{"formula": "Pt(001) on Ti-ended PbTiO3(100) (tetragonal perovskite structure)", "xc": "r²SCAN+rVV10", "metal–substrate distance [Å]": 2.16}
{"formula": "P4/nmm PaAs2(001) on P-4m2 AlInAs2(100) [zincblende (110)]", "xc": "r²SCAN+rVV10", "minimum interfacial distance [Å]": 2.49, "interfacial dipole [eV]": -0.09}